InZnNS (P3m1) | r2SCAN+rVV10 | bulk modulus 107 GPa
In3CdAsSe4 (C2221) | r²SCAN | electronic permittivity 7.64
V2SrBaO6 (P4/mmm) | r²SCAN | formation energy -3.00 eV/atom
Ti2HgSrO6 (P42mc) | r2SCANh | electronic permittivity 5.78 | lowest optical vibration at Γ -91 cm⁻¹ | highest vibration at Γ, with the longitudinal shift 798 cm⁻¹
Ag2Sn2Te3 (R-3m) | HSE06 | calculated band gap 0.76 eV
InPbCaLiSe4 (Imma) | a learned potential, harmonic, on a structure that the potential relaxed and DFT didn't | lowest optical phonon at Γ (negative if imaginary) by a learned potential 25 cm⁻¹ | highest phonon at Γ without the LO shift by a learned potential 268 cm⁻¹ | lowest phonon among the waves that double the cell (negative if imaginary) by a learned potential 28 cm⁻¹ | most imaginary phonon (negative, or 0 if there is none) by a learned potential 0 cm⁻¹ | top of the phonon spectrum by a learned potential 286 cm⁻¹ | mean phonon frequency by a learned potential 128 cm⁻¹
Sn3W2O9 (P63/m) | r²SCAN | calculated band gap 2.72 eV
MgB2N2 (R-3m) | r²SCAN | bulk modulus 259 GPa
TlSc2C (P63/mmc) | PBEsol | formation energy -0.57 eV/atom
AlIr5V6O24 (Imm2) | r2SCAN+U | bulk modulus 112 GPa
Ca2O2F2 (C2/m) | r2SCAN+rVV10 | shear modulus 46 GPa | Young's modulus 120 GPa
type-I clathrate Pd3Ba4Si20 | r²SCAN | calculated band gap 0.00 eV